DFT results

formula & case & functional & remark & mean Born effective charge Z*$_{aa}$ of Be [e] & avg. Be Born effective charge (BEC, bb component) [e] & ⟨Z*$_{cc}$⟩ of Be [e] & mean Born effective charge Z*$_{aa}$ of O [e] & avg. O Born effective charge (BEC, bb component) [e] & ⟨Z*$_{cc}$⟩ of O [e] \\
\hline
anatase-phase TiO$_{2}$ in which 1 Be and 1 W replace Ti atoms in a cell of 16 formula units & lowest-energy config. found, stress σ = 0, s.g. P1, ideal anatase axes a ≤ b & PBEsol on r²SCAN+rVV10 geometries & not checked against measurements & 2.59 & 2.11 & 2.15 & -3.13 & -3.07 & -2.72 \\